First-principles data

Task: estimate the r²SCAN+D4 result for Ga4BAs5 (R3m, #160) (remark: doubtful: the gap is so narrow that the bands may be inverted).
Answer: hole mass (harmonic mean over directions) 0.119 m_e

Q: What does LDA (VWN) give for W2TaSi6 (Fmmm, #69)?
A: The density of states within about 0.2 eV of the Fermi level is 0.265 states/eV per atom.